DFT results

Compound; Case; Theory; Remark; Result
gaseous Si(nPr)(OMe)3; name: trimethoxy(propyl)silane; ωB97M-V//ωB97X-D3(BJ); -; E(cation//cation) − E(cation//neutral) -0.96 eV
a free-standing (-111) film of 5 cation layers cut from monoclinic (P21/c) HfO2; at +3% biaxial strain, bare; r²SCAN+rVV10; not checked against measurements; "average bond length in cation layer 1 from the surface (averaged over both surfaces) 2.126 Å; average bond length in cation layer 2 from the surface (averaged over both surfaces) 2.141 Å; average bond length in cation layer 3 from the surface (averaged over both surfaces) 2.140 Å"